First-principles data

Cd2Sn2Sb3P (space group C2) was studied in the RPA on a reaction (on r²SCAN's orbitals), where its random-phase approximation (RPA) energy cost of separating out solid Cd equals 0.08 eV per Cd atom.